Computed values

Within DFT-HSE06, a dangling bond on a Ge atom back-bonded to three O atoms near the interface between nitrided GeO$_2$ and Ge(001) (5.1 Å into the amorphous GeO2 from interface 1, total charge 0, reaction: Ge• + HF → Ge-F + H) (remark: one path at one site in one model; the released atom ends up bonded, not free; an end point may not be fully relaxed; the path dips below its end; not checked against measurements) is found to have an energy of the final state relative to the neutral dangling bond alone and HF in the gas of -0.20 eV.

Within HSE06+D3(BJ), an O-Hf2 dangling bond near the amorphous-HfO$_2$/monolayer-MoS$_2$ heterointerface (d$_{int}$ = 1.4 Å (in a-HfO$_2$, from interface #2)) (remark: one site in one model; this method missed its lab check) is found to have a transition level above valence band of monolayer MoS2 (+1/0) of 0.31 eV and a transition level above valence band of monolayer MoS2 (0/-1) of 0.36 eV.

Within r2SCAN molecular dynamics, one impact of a neutral 25 eV Kr atom on Si(100)-(2×1), with one H on each dimer atom (incident along the normal, aimed at a point 0.1 Å from the highest Si atom, on a line that passes 0.58 Å from H 1.4 Å above the top and 0.10 Å from Si at the top, slab at 0 K) (remark: one trajectory, not a mean) is found to have a greatest depth of the Kr (below the host's highest atom, negative above it) of 1.70 Å, a closest approach of the projectile to any H atom of 1.85 Å, a closest approach of the projectile to any Si atom of 1.82 Å, a greatest recoil energy of any of the slab's Si atoms of 9.40 eV and a greatest recoil energy of any of the slab's H atoms of 1.94 eV.

Within ωB97M-V/C-PCM//B3LYP-D4, low-k organosilicate cluster model Si(CH$_3$)$_2$O(SiH$_2$O)$_3$ (ring), Si-O bond of Si(CH$_3$)$_2$-O, aqueous cleavage by OH⁻ (3 added explicit waters, c(etchant) = 1 mol/L, along the associative path) (remark: this method missed its lab check) is found to have a Gibbs energy of the reactant complex relative to the separated reactants (25 °C) of 37.9 kJ/mol, a Gibbs energy of the first transition state relative to the separated reactants (Si-O forms, 25 °C) of 65.4 kJ/mol, a Gibbs energy of the intermediate relative to the separated reactants (adduct, 25 °C) of 42.3 kJ/mol, a Gibbs energy of the second transition state relative to the separated reactants (Si-O breaks, 25 °C) of 50.1 kJ/mol and a Gibbs energy of the product complex relative to the separated reactants (25 °C) of -7.4 kJ/mol.

The In$_{\mathrm{Sn}}$–In$_{\mathrm{Sn}}$ center in rutile SnO$_2$ [P4$_2$/mnm] (charge -1, spin 1/2, about Cs symmetry, nucleus: Sn with 6 O at 2.05 to 2.08 Å, 4.76 Å from the atom with the most spin, mean of 2 alike) was studied in DD-PBE0 on HSE06 geometries, where its net spin on the atom (in its Voronoi cell) equals 0.000 electrons.

Within r2SCAN on r2SCAN+rVV10 geometries, a C atom (in C12H30N4W; bonded to 3 H and C; one of 6 alike) of reacted W(NtBu)2(NMe2)2 (split into C10H24N3W (on N and Ta) and C2H6N (on Ta)) on distorted form of the adsorbate-free c-TaN(100) surface (areal coverage of 0.65 per square nanometer) (remark: the thin slab distorts; the surface is metastable, as it has a lower form; other products may be lower; the hole is probably overscreened in this small cell) is found to have a Bader charge of C (with the core hole, counting its charge) of -1.13 e and an adsorbate's gain of Bader electrons with the core hole (which overstates the charge transfer) of 0.51.

Within LAK on r2SCAN geometries, an In atom (bonded to 6 O; 2.61 Å from the defect) at interstitial H (charge +1; as a hydroxyl; nearest metals Ga at 2.4 Å, In at 2.6 Å, In at 2.6 Å, In at 2.7 Å and In at 2.9 Å) in amorphous In-Ga oxide (In:Ga = 1:1) (remark: such values missed their lab check, which had only other elements; a learned potential made the glass) is found to have a quadrupole coupling C_Q of ¹¹⁵In of 146 MHz.

Within r2SCAN+rVV10, the band of the N-C stretch of CH2 bonded to C and N (mixed with the Si-N stretch of N bonded to two C and two Si; the 2nd highest in wavenumber of 3 such; one mode per cell) at the reacting site after the step Hf(NEtMe)4 → Hf(NEtMe)3* + NEtMe* on dehydroxylated α-quartz SiO$_2$(0001) with a siloxane-bridge termination (in-plane cell area of 1.4 nm²) (remark: such values missed their lab check in r2SCAN+rVV10; the product may have lower forms; less sure, as it couples to atoms that were held) is found to have a harmonic wavenumber of 766 cm-1.

Within DFT-HSE06, Mg on Hf's site next to W on Hf's site in HfZrO4 [Pc] (polar orthorhombic phase, Hf and Zr in alternate (001) planes, charge -1, spin 1/2, about C1 symmetry, nucleus: W with 7 O at 1.92 to 2.27 Å, part of the defect and with the most spin) (remark: transition-metal guests' couplings missed their lab check; much of the isotropic part may be the PAW potential's error; the PAW potential made test molecules' isotropic parts too large; the orbital term is left out, and may be large; the isotropic part lacks core polarization; in a test radical the isotropic part was over 25% off the all-electron value) is found to have an isotropic ¹⁸³W hyperfine coupling a of -179 MHz.

Within PBEsol ΔSCF on r2SCAN+rVV10 geometries, a Se atom (bonded to 2 H, and to Ti of the surface) of intact adsorbed H2Se on clean TiN(100) (areal coverage of 0.86 per square nanometer) (remark: its lab check passed, but had no case like this; its calibration, in a metal, may not carry over) is found to have a core-level Se 3d5/2 binding energy (from the Fermi level, calibrated to one measured line) of 56.57 eV.

the gas-phase protolysis Rh(C2H4)2(acac) + N2H4 → Rh(NH2NH)(C2H4)2 + Hacac (Hacac: acetylacetone (enol), acac: acetylacetonate) was studied in transition-state theory with Eckart tunneling on PW6B95-D3(BJ)//ωB97X-D3(BJ) (remark: the same calculation in ωB97M-V missed its lab check on rates; a lower saddle may exist; another path may be far faster), where its log10 of the rate constant in cm³ molecule⁻¹ s⁻¹ (100 °C, high-pressure limit) equals -27.6, its log10 of the rate constant in cm³ molecule⁻¹ s⁻¹ (200 °C, high-pressure limit) equals -24.8, its log10 of the rate constant in cm³ molecule⁻¹ s⁻¹ (300 °C, high-pressure limit) equals -22.9 and its log10 of the rate constant in cm³ molecule⁻¹ s⁻¹ (400 °C, high-pressure limit) equals -21.6.

Within r2SCAN with semicore states, an O atom (bonded to 4 In at 2.15 to 2.18 Å) in amorphous oxide with a metal composition of In:Ga:Zn = 4:1:1 (quenched sample no. 6, free of defects) (remark: such values missed their lab check; a learned potential made the glass) is found to have a quadrupole coupling C_Q of ¹⁷O of 2.34 MHz.

the reaction MoHCp(CO)3* → MoCp(CO)3* + H* on Mo(110) precovered with 1.7 (Cp) per nm² (in-plane cell area 1.75 nm²) was studied in harmonic transition-state theory on optB88-vdW//rev-vdW-DF2 (remark: the same calculation in rev-vdW-DF2 missed its lab check on clean surfaces' barriers; may be too fast, as any rise to the separated fragments isn't counted), where its log10 of the reaction probability per collision from the gas (300 °C, if the layer doesn't block it) equals 0.0.

P$_{\mathrm{Si}}$ in zircon (ZrSiO$_4$) (total spin moment of 0 μB in the +1 charge state and 1 μB in the 0 charge state) was studied in HISS (remark: one charge is never the lowest (negative U); such values missed their lab check), where its vertical photoionization energy (electron release from charge 0) equals 1.84 eV and its vertical emission energy if radiative (hole capture at charge 0) equals 5.57 eV.

H_i in the interfacial region of Al$_2$O$_3$ on Ge(001) (0.5 Å into the amorphous Al2O3 from interface 2, the lower (001) face of Ge against Al2O3, bonded to 1 O at charge +1, bonded to 1 O at charge -1) was studied in DFT-r2SCAN (remark: one site in one model; the H stays a proton, with its electrons on the stack's own atoms; not converged with the cell's size; the same calculation in HSE06 missed its lab check), where its effective correlation energy U (charge 0) equals -2.06 eV.

An ordered monolayer of the carboxylic acid C3H6O2 (R-COOH → RCOO* + H*, R = ethyl, H* on a surface anion) on clean AlN(10$\bar{1}$0) surface (1-molecule cell, 3.24 molecules/nm²) was studied in optB88-vdW on rev-vdW-DF2 geometries (remark: not checked against measurements), where its reaction energy per molecule (from the uncoated surface and the gas, negative if favourable) equals -4.84 eV.